Computed values

| compound | space group | theory | remark | result |
|---|---|---|---|---|
| Lu4Hf3O12 | P-1 | r²SCAN | - | O rms displacement from equilibrium along a, ⟨u_a²⟩^(1/2), at 298 K 0.073 Å; root mean square displacement (RMSD) of O along the crystallographic b axis at 298 K 0.073 Å; u_rms of O along c at 298 K 0.079 Å |
| corundum-type In2S3 | - | r²SCAN | - | Fröhlich-model mass m* of valence-band holes 0.87 m_e; electron Fröhlich mass 0.10 m_e |
| β-Ag2Te | - | r2SCAN+SOC | The undoped crystal's own electrons and holes change the coefficient by 10 μV/K or more up to 10²⁰ per cm³ at 300 K, up to 10²⁰ at 600 K and up to 10²⁰ at 900 K, and the second set's often at heavier doping and lower temperature too. Those values hang on the overlap, and on giving electrons and holes the same relaxation time. r2SCAN can close a real gap. HSE06 gives these bands a gap of 0.03 eV | Seebeck coefficient α at 300 K without doping 2 μV K⁻¹; Seebeck coefficient α at 600 K without doping 4 μV K⁻¹; Seebeck coefficient α at 900 K without doping 0 μV K⁻¹ |
| RhSeF | P3m1 | r2SCAN+rVV10 | - | u_rms of Rh along c at 298 K 0.103 Å; rms thermal displacement of Rh atoms normal to the c axis at 298 K 0.073 Å; u_rms of Se along c at 298 K 0.104 Å; rms thermal displacement of Se atoms normal to the c axis at 298 K 0.077 Å; u_rms of F along c at 298 K 0.112 Å; rms thermal displacement of F atoms normal to the c axis at 298 K 0.113 Å |